First-principles data

Task: estimate the DFT-r2SCAN result for BaLaRh₂In₄ [Amm2].
Answer: optical dielectric constant (real part, 633 nm) 4.2 and ε″(633 nm) 19

Q: What does r2SCAN shifted to the HSE06 gap give for LaMoB₄ [Pbam]?
A: The calculated absorption threshold measured from the band-gap energy is 0.12 eV, the photon energy hν at the 10 per micron onset of direct absorption is 0.93 eV, the optical absorption coefficient for vertical transitions at a wavelength of 589 nm is 48 per μm and the ideal PCE at 0.5 μm absorber thickness (direct transitions only) is 12.3 %.

Task: estimate the r2SCAN+rVV10 result for Ba₅YTe₆ [C2/m].
Answer: band center ε_5p − EF of occupied Te states -3.41 eV

Task: estimate the DFT-r2SCAN result for Co₅Zn₄ [I4/mmm].
Answer: net magnetization 0.86 T and spin polarisation at the Fermi level -46 %

Q: What does DFT-HSE06 give for CaN₂I₂ [C2/m]?
A: The calculated band gap Eg is 4.89 eV.

Q: What does DFT-r2SCAN give for Ba₂AgZn [P4/mmm]?
A: The ε2^inter(0.5 eV) is 29, the ε2^inter(0.75 eV) is 17, the ε2^inter(1 eV) is 12, the ε2^inter(1.25 eV) is 15, the ε2^inter(1.5 eV) is 9.7 and the ε2^inter(2 eV) is 5.2.

Q: What does DFT-r2SCAN give for BaPd₆In₁₂ [R3̄m]?
A: The Ba 5d partial density of states at the Fermi level per eV per Ba atom is 0.30, the Pd 4d partial density of states at the Fermi level per eV per Pd atom is 0.22, the In 5s partial density of states at the Fermi level per eV per In atom is 0.12 and the In 5p partial density of states at the Fermi level per eV per In atom is 0.35.

Q: What does DFT-r2SCAN give for SrAuAl [P4/nmm]?
A: The ρλ product along the least favorable axis is 70.7 ×10⁻¹⁶ Ω m².

Q: What does r2SCAN+U+rVV10 give for MgMnBr4 [P2/m]?
A: The mean atoms-in-molecules (AIM) charge on Mg is 1.71 e, the mean atoms-in-molecules (AIM) charge on Mn is 1.35 e and the mean atoms-in-molecules (AIM) charge on Br is -0.77 e.

Task: estimate the r2SCAN+rVV10 result for C₃₂H₃₆FeN₄ [P1̄].
Answer: first-order pressure coefficient of the electronic gap -53.7 meV/GPa, calculated volumetric deformation potential of the energy gap 0.68 eV, calculated aV (lowest direct gap) 0.58 eV and bulk modulus −V(∂P/∂V) 12.7 GPa

Q: What does DFT-r2SCAN give for NH₄YbP₂O₇ [P2₁/c]?
A: The Yb 4f orbital occupancy per atom is 13, the ytterbium 4f band centre (filled states only, valence band top at zero) is -1.25 eV, the P 3p orbital occupancy per atom is 1.1, the phosphorus 3p band centre (filled states only, valence band top at zero) is -5.36 eV, the O 2p orbital occupancy per atom is 5.0 and the oxygen 2p band centre (filled states only, valence band top at zero) is -2.97 eV.

Task: estimate the DFT-r2SCAN result for LaZr₂Pt₂ [I4/mmm].
Answer: N(EF) with SOC 0.68 per eV per atom and atomization energy per atom with SOC 6.03 eV atom⁻¹

Task: estimate the DFT-r2SCAN result for Fe₄PdPt₅ [P4/mmm].
Answer: plasma frequency 5.61 eV, square root of the mean-square Fermi velocity 5.19 ×10⁵ m/s, ρλ 8.86 ×10⁻¹⁶ Ω m², minimum plasma energy ħω_p 2.36 eV, maximum plasma frequency 6.66 eV and product of resistivity and electron mean free path along the most favourable axis 6.27 ×10⁻¹⁶ Ω m²

Task: estimate the DFT-r2SCAN result for Sr₂Co₂Ge₂N [C2/m].
Answer: N 2p orbital occupancy per atom 4.4 and band center ε_2p − EF of occupied N states -4.57 eV

Task: estimate the DFT-r2SCAN result for CrNi12Sb3 [P4/mmm].
Answer: mean atoms-in-molecules (AIM) charge on Cr 0.85 e, mean atoms-in-molecules (AIM) charge on Ni -0.15 e and mean atoms-in-molecules (AIM) charge on Sb 0.32 e

Q: What does DFT-r2SCAN give for Ba3Au3In [C2/m]?
A: The volume per atom is 32.5 Å³ per atom.